compound; case; method; remark; result
uncovered (110) face of molybdenum; band of the Si-H stretch of SiH bonded to three Mo (one mode per cell) at the reacting site after the step SiH3(NiPr2) → SiH3* + NiPr2*, cell area 1.1 nm²; PBEsol; the product may have lower forms; mean length of the stretching bonds 1.504 Å
bare Al(111); "band of the C-O stretch of CO bonded to Al (mixed with the C-O stretch of CO bonded to Mo; one mode per cell) at the reacting site after the step Mo(CO)6 → Mo(CO)5* + CO*, 1.1 nm² cell"; r2SCAN+rVV10; the product may have lower forms; "mean length of the stretching bonds 1.143 Å; Cartesian force constant between the bond's two atoms (along the bond) 103.9 eV/Å²; share of the named motion in the band 70 %"